{"formula": "zinc blende AlSb", "case": "Si atom occupying an Al lattice site, q = -1, Si displaced from the lattice site on relaxation, similar to a vacancy–interstitial complex, without phonon–carrier scattering", "xc": "r2SCAN + T-matrix and Boltzmann transport", "remark": "this method missed its lab check on dopants that give free carriers; the defect's scattering is probably a little low", "defect density threshold for 10% suppression of κph at T = 300 K [cm^-3]": 1.3e+18, "defect density threshold for 50% suppression of κph at T = 300 K [cm^-3]": 1.9e+19}
{"formula": "ZB InP", "case": "B atom occupying a P lattice site, neutral charge state, spin magnetic moment 2 μB", "xc": "PBEsol (partly with r2SCAN force constants) + T-matrix and Boltzmann transport", "remark": "the same calculation in r2SCAN missed its lab check; leaves out scattering by the defect's spin or reorientation; rough, as its electronic state depends on the k-points; sensitive to a small gap between the defect's levels", "defect density threshold for 10% suppression of κph at T = 300 K [cm^-3]": 3.4e+18, "defect density threshold for 50% suppression of κph at T = 300 K [cm^-3]": 5.5e+19}
{"formula": "4H-SiC", "sg": "P63mc", "case": "Re on Si's site, 4H polytype, hexagonal (h) Si site, charge +1, 2 unpaired electrons, no free-carrier scattering, averaged over directions", "xc": "PBEsol (partly with r2SCAN force constants) + T-matrix and Boltzmann transport", "remark": "the same calculation in r2SCAN missed its lab check on dopants that give free carriers; the defect's scattering is probably a little low; leaves out scattering by the defect's spin or reorientation; from a small supercell, whose images affect the defect strongly", "defect density threshold for 10% suppression of κph at T = 300 K [cm^-3]": 8.3e+17, "defect density threshold for 50% suppression of κph at T = 300 K [cm^-3]": 2.7e+19}
{"formula": "wurtzite AlN", "case": "Cr interstitial defect, charge state +3, 3 unpaired electrons, free-carrier scattering neglected, directionally averaged", "xc": "PBEsol (partly with r2SCAN force constants) + T-matrix and Boltzmann transport", "remark": "the same calculation in r2SCAN missed its lab check on dopants that give free carriers; the defect's scattering is probably a little low; leaves out scattering by the defect's spin or reorientation", "defect density threshold for 10% suppression of κph at T = 300 K [cm^-3]": 4.3e+18, "defect density threshold for 50% suppression of κph at T = 300 K [cm^-3]": 5.7e+19}